Computed values

formula  symmetry  expt.  functional  result
CuGa  P-6m2, No. 187  -  DFT-PBEsol  enthalpy of formation -0.05 eV/atom
MgAl₂Sb₂Te  Imm2, No. 44  -  r²SCAN+rVV10  bulk modulus K 49 GPa
Bi₄V₂O₁₁  P2₁/c, No. 14  -  DFT-r2SCAN  shear modulus μ 36 GPa; tensile modulus 88 GPa
arsenopyrite-type rhodium diantimonide  -  density = 8.85 g/cm³  rev-vdW-DF2  density 8.60 g/cm³; energy relative to competing phases -46 meV/atom; density of states at the Fermi energy 0.05 per eV per atom